DFT results

Within r2SCAN, Hf2RuAu6 (C2/m) is found to have a shortest distance between two atoms of 2.692 Å.